crystal	symmetry	functional	color coordinate L*	a* (CIELAB colour)	CIELAB b*	chroma (C*ab)
Cu2Se	C2/m	r2SCAN+rVV10	70	2	7	7
Pt2InBi	P-6m2	r2SCAN	83	-2	8	8
Mg2RhIn2	Ibam	r2SCAN	86	-3	4	4
BaLa4S5	C2/m	r2SCAN+rVV10	51	14	10	17
Mg6Ag5Au	Cmmm	r2SCAN	91	-4	-4	5
BaPdPtGa2	P4/nmm	r2SCAN	82	-4	14	15
MgAu4Al2	P6_3/mmc	r2SCAN	91	-1	1	1
HfZrNiIr	F-43m	r2SCAN	68	7	-2	7
ordered LaAu2In0.5Ga1.5	P-4m2	r2SCAN	80	-1	12	12
Y2B5	P21/c	r2SCAN	71	0.00	2	2
YPd12Bi3	P4/mmm	r2SCAN	83	-1	3	3
MgRhSn	P-62m	r2SCAN	77	2	15	15
Am3Bi	P6_3/mmc	r2SCAN+rVV10	75	1	2	2
Ca2Ni2Ge	Fdd2	r2SCAN	76	-1	7	7
CuS2	R-3m	r2SCAN	68	15	34	37
La4PdSe2S	P2/m	r2SCAN+rVV10	57	-2	3	4